Relaxed structures from a DFT study of (CH3)3CNH2 adsorbed on Al-terminated Al3Ta(110) precovered with 17.2 Al per nm²

They can include metastable forms and reference structures, such as a clean host or a free molecule. Learned potentials proposed many of the starting structures, and made any amorphous part.

A slab (Al90C4H11NTa18), relaxed in rev-vdW-DF2 with the first 48 atoms held:
124
Lattice="10.8783 0 0 -2.7196 12.8247 0 0 0 30" pbc="T T F"
Al 1.36 2.138 6
Al 4.079 2.138 6
Al 6.799 2.138 6
Al 9.518 2.138 6
Al -1.36 6.412 6
Al 1.36 6.412 6
Al 4.079 6.412 6
Al 6.799 6.412 6
Al -1.36 10.687 6
Al 1.36 10.687 6
Al 4.079 10.687 6
Al 6.799 10.687 6
Al 0 0 7.36
Ta 2.72 0 7.36
Al 5.439 0 7.36
Ta 8.159 0 7.36
Ta 0 4.275 7.36
Al 2.72 4.275 7.36
Ta 5.439 4.275 7.36
Al 8.159 4.275 7.36
Al 0 8.55 7.36
Ta 2.72 8.55 7.36
Al 5.439 8.55 7.36
Ta 8.159 8.55 7.36
Al 1.36 2.138 8.72
Al 4.079 2.138 8.72
Al 6.799 2.138 8.72
Al 9.518 2.138 8.72
Al -1.36 6.412 8.72
Al 1.36 6.412 8.72
Al 4.079 6.412 8.72
Al 6.799 6.412 8.72
Al -1.36 10.687 8.72
Al 1.36 10.687 8.72
Al 4.079 10.687 8.72
Al 6.799 10.687 8.72
Ta 0 0 10.079
Al 2.72 0 10.079
Ta 5.439 0 10.079
Al 8.159 0 10.079
Al 0 4.275 10.079
Ta 2.72 4.275 10.079
Al 5.439 4.275 10.079
Ta 8.159 4.275 10.079
Ta 0 8.55 10.079
Al 2.72 8.55 10.079
Ta 5.439 8.55 10.079
Al 8.159 8.55 10.079
Al 1.358 2.136 11.437
Al 4.082 2.136 11.44
Al 6.803 2.139 11.439
Al 1.36 6.41 11.438
Al 4.079 6.411 11.439
Al 6.802 6.411 11.437
Al 9.517 6.412 11.432
Al -1.358 10.687 11.436
Al 1.36 10.684 11.437
Al 4.081 10.685 11.439
Al 6.797 10.687 11.438
Al 9.515 2.14 11.45
Ta -0.009 4.276 12.73
Ta 5.447 4.272 12.741
Ta 2.72 8.544 12.74
Ta 8.158 8.554 12.741
Ta 0.002 12.819 12.733
Ta 5.441 12.819 12.749
Al 2.717 4.263 12.946
Al -0.002 8.534 12.94
Al 5.439 8.532 12.943
Al -2.717 12.817 12.921
Al 2.724 12.818 12.93
Al 8.159 4.274 12.968
Al 1.347 2.116 14.164
Al 4.077 2.123 14.169
Al 6.808 2.132 14.165
Al 9.509 2.14 14.19
Al 1.36 6.399 14.169
Al 4.079 6.391 14.171
Al 6.804 6.396 14.164
Al 9.516 6.406 14.151
Al -1.362 10.674 14.162
Al 1.35 10.663 14.164
Al 4.071 10.663 14.168
Al 6.795 10.67 14.163
Al -0.026 4.277 15.537
Al 5.506 4.22 15.554
Al 2.713 8.514 15.564
Al 8.163 8.497 15.567
Al -0.055 12.798 15.551
Al 5.379 12.757 15.568
Al 2.641 12.708 15.812
Al 8.117 12.756 15.779
Al 2.723 4.214 15.861
Al 5.434 8.444 15.871
Al -0.01 8.5 15.874
Al 8.22 3.985 16.201
Al 1.269 2.082 16.936
Al 6.657 1.978 16.953
Al 3.996 2.05 16.985
Al 4.09 6.321 16.998
Al 6.834 6.298 16.974
Al 9.522 6.33 16.971
Al 1.374 6.367 16.995
Al 1.323 10.628 16.997
Al 4.061 10.604 16.981
Al 6.779 10.581 16.957
Al -1.383 10.656 16.983
Al 9.45 1.776 17.256
H 8.509 0.154 19.022
H 10.144 0.138 19.056
N 9.331 0.776 19.094
H 7.982 3.061 19.795
H -0.371 3.155 19.784
C 9.308 1.453 20.446
H 7.13 1.63 20.43
H 0.589 1.794 20.415
C -0.345 2.362 20.547
C 8.02 2.267 20.556
H 5.765 12.517 21.441
H 7.548 12.585 21.438
C 9.352 0.365 21.524
H 7.964 2.737 21.549
H -0.32 2.838 21.537
H 9.336 0.819 22.526

A slab (Al90C4H11NTa18), relaxed in rev-vdW-DF2 with the first 48 atoms held:
124
Lattice="10.8783 0 0 -2.7196 12.8247 0 0 0 30" pbc="T T F"
Al 1.36 2.138 6
Al 4.079 2.138 6
Al 6.799 2.138 6
Al 9.518 2.138 6
Al -1.36 6.412 6
Al 1.36 6.412 6
Al 4.079 6.412 6
Al 6.799 6.412 6
Al -1.36 10.687 6
Al 1.36 10.687 6
Al 4.079 10.687 6
Al 6.799 10.687 6
Al 0 0 7.36
Ta 2.72 0 7.36
Al 5.439 0 7.36
Ta 8.159 0 7.36
Ta 0 4.275 7.36
Al 2.72 4.275 7.36
Ta 5.439 4.275 7.36
Al 8.159 4.275 7.36
Al 0 8.55 7.36
Ta 2.72 8.55 7.36
Al 5.439 8.55 7.36
Ta 8.159 8.55 7.36
Al 1.36 2.138 8.72
Al 4.079 2.138 8.72
Al 6.799 2.138 8.72
Al 9.518 2.138 8.72
Al -1.36 6.412 8.72
Al 1.36 6.412 8.72
Al 4.079 6.412 8.72
Al 6.799 6.412 8.72
Al -1.36 10.687 8.72
Al 1.36 10.687 8.72
Al 4.079 10.687 8.72
Al 6.799 10.687 8.72
Ta 0 0 10.079
Al 2.72 0 10.079
Ta 5.439 0 10.079
Al 8.159 0 10.079
Al 0 4.275 10.079
Ta 2.72 4.275 10.079
Al 5.439 4.275 10.079
Ta 8.159 4.275 10.079
Ta 0 8.55 10.079
Al 2.72 8.55 10.079
Ta 5.439 8.55 10.079
Al 8.159 8.55 10.079
Al 1.361 2.14 11.435
Al 4.079 2.139 11.438
Al 6.801 2.138 11.439
Al 9.517 2.139 11.44
Al -1.36 6.413 11.44
Al 1.36 6.413 11.44
Al 4.081 6.414 11.435
Al 6.797 6.412 11.434
Al -1.361 10.689 11.439
Al 1.362 10.689 11.438
Al 4.082 10.685 11.438
Al 6.796 10.684 11.449
Ta 2.722 0.006 12.73
Ta 8.162 0.004 12.748
Ta 0 4.278 12.743
Ta 5.438 4.274 12.739
Ta 8.149 8.547 12.736
Ta 2.725 8.553 12.736
Al 0.003 0.008 12.924
Al 5.443 0.005 12.929
Al 2.72 4.292 12.943
Al 8.156 4.288 12.942
Al -0.001 8.56 12.945
Al 5.436 8.548 12.966
Al 1.359 2.15 14.156
Al 9.514 2.149 14.17
Al 4.07 2.158 14.167
Al 6.79 2.156 14.168
Al -1.357 6.424 14.171
Al 1.362 6.428 14.172
Al 4.079 6.427 14.159
Al 6.792 6.42 14.159
Al -1.37 10.709 14.168
Al 1.357 10.7 14.161
Al 4.086 10.688 14.164
Al 6.79 10.685 14.183
Al 2.674 0.022 15.547
Al 2.773 8.593 15.548
Al 8.102 0.052 15.572
Al 0.007 4.292 15.566
Al 5.431 4.334 15.566
Al 8.138 8.554 15.551
Al 10.844 0.034 15.789
Al 5.366 0.116 15.815
Al 2.716 4.335 15.883
Al 8.152 4.344 15.871
Al 0.008 8.6 15.858
Al 5.484 8.807 16.157
Al -1.429 10.729 16.937
Al 3.948 10.831 16.942
Al 1.341 2.152 16.978
Al 4.044 2.203 16.993
Al 6.783 2.208 16.984
Al 9.504 2.201 16.97
Al -1.343 6.458 17
Al 1.375 6.476 16.989
Al 4.106 6.506 16.968
Al 6.799 6.5 16.983
Al 1.289 10.768 16.977
Al 6.731 10.993 17.231
N 6.662 11.894 19.122
H 7.525 12.461 19.124
H 5.893 12.583 19.091
H 7.481 9.319 19.596
H 5.007 9.786 19.725
H -2.218 10.465 20.283
C 7.653 10.039 20.412
C 6.58 11.129 20.425
C 5.187 10.51 20.534
H 4.4 11.28 20.487
H 7.631 9.488 21.363
H 5.091 9.985 21.495
H 7.819 12.574 21.494
H 8.788 0.09 21.572
C 6.822 12.113 21.573
H 6.765 11.593 22.541

A slab (Al90C4H11NTa18), relaxed in rev-vdW-DF2 with the first 48 atoms held:
124
Lattice="10.8783 0 0 -2.7196 12.8247 0 0 0 30" pbc="T T F"
Al 1.36 2.138 6
Al 4.079 2.138 6
Al 6.799 2.138 6
Al 9.518 2.138 6
Al -1.36 6.412 6
Al 1.36 6.412 6
Al 4.079 6.412 6
Al 6.799 6.412 6
Al -1.36 10.687 6
Al 1.36 10.687 6
Al 4.079 10.687 6
Al 6.799 10.687 6
Al 0 0 7.36
Ta 2.72 0 7.36
Al 5.439 0 7.36
Ta 8.159 0 7.36
Ta 0 4.275 7.36
Al 2.72 4.275 7.36
Ta 5.439 4.275 7.36
Al 8.159 4.275 7.36
Al 0 8.55 7.36
Ta 2.72 8.55 7.36
Al 5.439 8.55 7.36
Ta 8.159 8.55 7.36
Al 1.36 2.138 8.72
Al 4.079 2.138 8.72
Al 6.799 2.138 8.72
Al 9.518 2.138 8.72
Al -1.36 6.412 8.72
Al 1.36 6.412 8.72
Al 4.079 6.412 8.72
Al 6.799 6.412 8.72
Al -1.36 10.687 8.72
Al 1.36 10.687 8.72
Al 4.079 10.687 8.72
Al 6.799 10.687 8.72
Ta 0 0 10.079
Al 2.72 0 10.079
Ta 5.439 0 10.079
Al 8.159 0 10.079
Al 0 4.275 10.079
Ta 2.72 4.275 10.079
Al 5.439 4.275 10.079
Ta 8.159 4.275 10.079
Ta 0 8.55 10.079
Al 2.72 8.55 10.079
Ta 5.439 8.55 10.079
Al 8.159 8.55 10.079
Al 1.36 2.135 11.437
Al 4.081 2.136 11.439
Al 6.797 2.137 11.438
Al 9.52 2.137 11.436
Al 1.362 6.411 11.44
Al 4.083 6.414 11.438
Al 6.796 6.415 11.45
Al 9.517 6.411 11.437
Al -1.36 10.685 11.439
Al 1.359 10.686 11.439
Al 4.082 10.686 11.437
Al 6.797 10.688 11.433
Ta 8.158 0.004 12.741
Ta 0.002 4.269 12.732
Ta 5.441 4.269 12.749
Ta 2.726 8.547 12.74
Ta 8.149 8.551 12.731
Ta -0.001 12.819 12.74
Al 2.724 4.269 12.93
Al 8.161 4.268 12.922
Al -0.003 8.538 12.946
Al 2.719 12.808 12.943
Al 8.156 12.809 12.94
Al 5.439 8.55 12.968
Al 1.35 2.114 14.164
Al 4.071 2.115 14.168
Al 6.794 2.122 14.165
Al 9.515 2.125 14.162
Al 1.357 6.398 14.168
Al 4.087 6.409 14.163
Al 6.788 6.415 14.189
Al 9.505 6.391 14.165
Al -1.36 10.674 14.17
Al 1.358 10.668 14.17
Al 4.084 10.672 14.164
Al 6.795 10.681 14.152
Al 8.131 8.551 15.539
Al -0.057 4.25 15.55
Al 5.378 4.21 15.568
Al 2.783 8.498 15.553
Al -0.007 12.79 15.564
Al 5.442 12.775 15.567
Al 2.64 4.161 15.811
Al 8.115 4.211 15.784
Al 0.002 8.491 15.861
Al 2.714 12.724 15.873
Al 8.148 12.776 15.875
Al 5.495 8.268 16.192
Al 3.937 6.258 16.948
Al 9.429 6.359 16.937
Al 6.778 2.039 16.96
Al 1.323 2.081 16.997
Al 4.06 2.059 16.981
Al 9.495 2.109 16.983
Al 1.276 6.327 16.985
Al -1.347 10.643 16.995
Al 1.37 10.599 16.997
Al 4.112 10.577 16.975
Al 6.801 10.607 16.972
Al 6.727 6.064 17.25
H 5.809 4.449 19.04
H 7.444 4.483 19.089
N 6.612 5.096 19.105
H 7.659 7.553 19.729
H 5.146 7.324 19.759
C 6.558 5.805 20.441
H 4.373 5.865 20.43
H 8.696 6.264 20.39
C 5.228 6.552 20.537
C 7.732 6.782 20.512
H 5.835 4.028 21.483
H 7.612 4.195 21.472
C 6.664 4.75 21.546
H 5.151 7.04 21.519
H 7.734 7.286 21.49
H 6.625 5.228 22.535

A slab (Al90C4H11NTa18), relaxed in rev-vdW-DF2 with the first 48 atoms held:
124
Lattice="10.8783 0 0 -2.7196 12.8247 0 0 0 30" pbc="T T F"
Al 1.36 2.138 6
Al 4.079 2.138 6
Al 6.799 2.138 6
Al 9.518 2.138 6
Al -1.36 6.412 6
Al 1.36 6.412 6
Al 4.079 6.412 6
Al 6.799 6.412 6
Al -1.36 10.687 6
Al 1.36 10.687 6
Al 4.079 10.687 6
Al 6.799 10.687 6
Al 0 0 7.36
Ta 2.72 0 7.36
Al 5.439 0 7.36
Ta 8.159 0 7.36
Ta 0 4.275 7.36
Al 2.72 4.275 7.36
Ta 5.439 4.275 7.36
Al 8.159 4.275 7.36
Al 0 8.55 7.36
Ta 2.72 8.55 7.36
Al 5.439 8.55 7.36
Ta 8.159 8.55 7.36
Al 1.36 2.138 8.72
Al 4.079 2.138 8.72
Al 6.799 2.138 8.72
Al 9.518 2.138 8.72
Al -1.36 6.412 8.72
Al 1.36 6.412 8.72
Al 4.079 6.412 8.72
Al 6.799 6.412 8.72
Al -1.36 10.687 8.72
Al 1.36 10.687 8.72
Al 4.079 10.687 8.72
Al 6.799 10.687 8.72
Ta 0 0 10.079
Al 2.72 0 10.079
Ta 5.439 0 10.079
Al 8.159 0 10.079
Al 0 4.275 10.079
Ta 2.72 4.275 10.079
Al 5.439 4.275 10.079
Ta 8.159 4.275 10.079
Ta 0 8.55 10.079
Al 2.72 8.55 10.079
Ta 5.439 8.55 10.079
Al 8.159 8.55 10.079
Al 1.358 2.136 11.437
Al 4.081 2.136 11.438
Al 6.802 2.14 11.449
Al 9.515 2.14 11.439
Al 1.36 6.412 11.44
Al 4.079 6.411 11.44
Al 6.801 6.413 11.434
Al 9.516 6.411 11.435
Al -1.36 10.685 11.438
Al 1.358 10.685 11.435
Al 4.08 10.686 11.44
Al 6.796 10.687 11.439
Ta -0.005 4.272 12.736
Ta 5.448 4.278 12.736
Ta 2.719 8.547 12.743
Ta 8.159 8.551 12.739
Ta -0.003 12.819 12.73
Ta 5.436 12.821 12.748
Al 2.721 4.265 12.944
Al 0 8.533 12.943
Al 5.441 8.537 12.943
Al 2.716 12.816 12.924
Al 8.154 12.82 12.929
Al 8.162 4.277 12.966
Al 1.362 2.125 14.161
Al 4.089 2.116 14.167
Al 6.807 2.139 14.182
Al 9.511 2.137 14.165
Al 1.357 6.397 14.172
Al 4.076 6.401 14.172
Al 6.806 6.405 14.159
Al 9.518 6.398 14.159
Al -1.352 10.667 14.166
Al 1.36 10.676 14.156
Al 4.083 10.677 14.17
Al 6.807 10.67 14.168
Al -0.053 4.233 15.548
Al 0.043 12.804 15.546
Al 5.458 4.271 15.552
Al 2.713 8.535 15.566
Al 8.166 8.492 15.566
Al 5.494 12.774 15.572
Al -2.649 12.712 15.815
Al 2.752 12.793 15.79
Al 2.71 4.227 15.857
Al 0.003 8.492 15.884
Al 5.446 8.483 15.873
Al 8.114 4.021 16.151
Al 9.647 1.997 16.944
Al 4.145 2.098 16.935
Al 1.429 2.059 16.976
Al 6.799 6.326 16.984
Al 9.492 6.32 16.968
Al 1.344 6.351 16.989
Al 4.063 6.368 17
Al -1.326 10.625 16.993
Al 4.093 10.627 16.97
Al 6.815 10.619 16.985
Al 1.378 10.675 16.978
Al 6.862 1.84 17.227
H 7.724 0.28 19.099
H 6.088 0.355 19.118
N 6.935 0.947 19.122
H 5.993 3.48 19.599
H 8.489 3.131 19.714
H 4.875 2.278 20.29
C 6.986 1.716 20.424
C 5.861 2.752 20.415
H 9.171 1.671 20.477
C 8.348 2.402 20.525
H 5.86 3.303 21.366
H 5.823 0.213 21.498
H 8.421 2.934 21.485
C 6.796 0.723 21.574
H 4.869 12.783 21.57
H 6.832 1.246 22.541

A slab (Al90C4H11NTa18), relaxed in rev-vdW-DF2 with the first 48 atoms held:
124
Lattice="10.8783 0 0 -2.7196 12.8247 0 0 0 30" pbc="T T F"
Al 1.36 2.138 6
Al 4.079 2.138 6
Al 6.799 2.138 6
Al 9.518 2.138 6
Al -1.36 6.412 6
Al 1.36 6.412 6
Al 4.079 6.412 6
Al 6.799 6.412 6
Al -1.36 10.687 6
Al 1.36 10.687 6
Al 4.079 10.687 6
Al 6.799 10.687 6
Al 0 0 7.36
Ta 2.72 0 7.36
Al 5.439 0 7.36
Ta 8.159 0 7.36
Ta 0 4.275 7.36
Al 2.72 4.275 7.36
Ta 5.439 4.275 7.36
Al 8.159 4.275 7.36
Al 0 8.55 7.36
Ta 2.72 8.55 7.36
Al 5.439 8.55 7.36
Ta 8.159 8.55 7.36
Al 1.36 2.138 8.72
Al 4.079 2.138 8.72
Al 6.799 2.138 8.72
Al 9.518 2.138 8.72
Al -1.36 6.412 8.72
Al 1.36 6.412 8.72
Al 4.079 6.412 8.72
Al 6.799 6.412 8.72
Al -1.36 10.687 8.72
Al 1.36 10.687 8.72
Al 4.079 10.687 8.72
Al 6.799 10.687 8.72
Ta 0 0 10.079
Al 2.72 0 10.079
Ta 5.439 0 10.079
Al 8.159 0 10.079
Al 0 4.275 10.079
Ta 2.72 4.275 10.079
Al 5.439 4.275 10.079
Ta 8.159 4.275 10.079
Ta 0 8.55 10.079
Al 2.72 8.55 10.079
Ta 5.439 8.55 10.079
Al 8.159 8.55 10.079
Al 1.362 2.139 11.437
Al 4.083 2.135 11.439
Al 6.796 2.135 11.449
Al 9.517 2.139 11.438
Al -1.358 6.415 11.435
Al 1.36 6.414 11.438
Al 4.082 6.413 11.439
Al 6.798 6.413 11.44
Al -1.36 10.688 11.44
Al 1.362 10.689 11.435
Al 4.078 10.686 11.435
Al 6.799 10.688 11.44
Ta 2.724 0.002 12.736
Ta 0.003 4.281 12.729
Ta 5.443 4.279 12.748
Ta 2.719 8.549 12.74
Ta 8.159 8.552 12.743
Ta 5.43 12.821 12.736
Al -0.001 0.009 12.944
Al 2.724 4.279 12.929
Al 8.162 4.283 12.924
Al 0.001 8.566 12.943
Al 5.437 8.562 12.943
Al 2.716 12.822 12.965
Al 1.358 2.15 14.16
Al 4.086 2.138 14.165
Al 6.791 2.135 14.182
Al 9.51 2.159 14.166
Al -1.359 6.423 14.157
Al 1.352 6.432 14.166
Al 4.072 6.429 14.169
Al 6.796 6.422 14.171
Al -1.357 10.701 14.172
Al 1.36 10.701 14.159
Al 4.073 10.694 14.16
Al 6.802 10.698 14.172
Al 2.772 0.041 15.548
Al -0.042 4.295 15.545
Al 8.14 0.004 15.553
Al 5.386 4.322 15.573
Al 2.712 8.606 15.566
Al 8.165 8.563 15.566
Al 8.127 4.303 15.79
Al 2.651 4.385 15.815
Al 0.01 0.045 15.857
Al -0.003 8.605 15.883
Al 5.433 8.614 15.873
Al 5.483 0.248 16.145
Al 9.457 2.176 16.933
Al 3.953 2.273 16.944
Al 1.292 2.214 16.976
Al 9.5 6.422 16.978
Al 1.326 6.473 16.992
Al 4.064 6.478 16.985
Al 6.785 6.469 16.971
Al -1.344 10.746 16.989
Al 6.815 10.73 17
Al 1.386 10.777 16.969
Al 4.08 10.771 16.984
Al 6.74 2.425 17.223
N 6.666 3.304 19.125
H 7.502 3.912 19.12
H 5.864 3.956 19.111
H 7.674 0.791 19.586
H 5.171 1.075 19.701
H 8.761 2.02 20.281
C 7.789 1.518 20.405
C 6.637 2.524 20.421
C 5.294 1.801 20.519
H 4.451 2.509 20.477
H 7.806 0.964 21.355
H 5.236 1.259 21.474
H 7.759 4.051 21.505
C 6.8 3.514 21.578
H 5.987 4.257 21.581
H 6.78 2.983 22.541
